Crystal	Space group	Case	Method	Remark	Result
La₂Fe₂CSi₂	C2/m, no. 12	-	HISS	-	D(E) averaged from about 0.4 eV below to about 0.4 eV above E_F 0.284 states/eV per atom
face-centered cubic Pd	-	substitutional vanadium atom, site fraction 1/27	DFT-r2SCAN	-	ΔE_sub -1.79 eV
NaO₃	Imm2, no. 44	(010) slab, film thickness 16.2 Å	DFT-r2SCAN	-	surface formation energy 0.61 J/m2
MgCu₂P₂O₈	C2, no. 5	neutral vacant oxygen site (Va(O)) (site 3 of 4), 52-atom supercell	r2SCANh	-	calculated widest gap in the density of states around E_F 2.094 eV; calculated HOMO-LUMO gap 0.176 eV; net spin magnetic moment per cell 6 μ_B; largest single-site spin moment (m_max) 0.772 μ_B
Cd₃Zn₃STe₅	P1, no. 1	neutral vacant cadmium site (Va(Cd)) (site 1 of 3), 24 atoms per supercell, pure elements as reference	r2SCAN+SOC	doubtful: it includes the strain energy of another functional's geometry	formation enthalpy 2.49 eV
ordered Zn₀.₆₂₅Cd₀.₃₇₅S₀.₂₅Se₀.₅Te₀.₂₅	Cm, no. 8	-	MACE-MPA-0 (machine-learned potential)	-	isotropic shear modulus μ (Hill approximation) 18.72 GPa; Hill Young's modulus E_H 49.50 GPa; max. Γ phonon freq. (computed cell) 238.0 1/cm; E_mix (ref. Cd₄SSe₂Te and Zn₄SSe₂Te, both Amm2) 17.63 meV/atom; Poisson's ratio ν_H in the Hill approximation 0.322; v_L (polycrystal) 3.755 km s⁻¹
Al3B2P5	R3m	neutral B interstitial, 30-atom cell	AM05	doubtful	calculated widest gap in the density of states around E_F 0.308 eV
TiPdZnAl	F4̄3m, no. 216	(110) slab, film thickness 8.7 Å	DFT-HSE06	doubtful: it includes the strain energy of another functional's geometry	surface formation energy 1.36 J/m2